CaSiF6 [R-3]
functional: r²SCAN
phonon contribution to the Helmholtz free energy (T = 50 K): 67 meV atom⁻¹
phonon contribution to the Helmholtz free energy (T = 100 K): 64 meV atom⁻¹
phonon contribution to the Helmholtz free energy (T = 200 K): 54 meV atom⁻¹
phonon contribution to the Helmholtz free energy (T = 298 K): 36 meV atom⁻¹
phonon contribution to the Helmholtz free energy (T = 600 K): -56 meV atom⁻¹
phonon contribution to the Helmholtz free energy (T = 1000 K): -232 meV atom⁻¹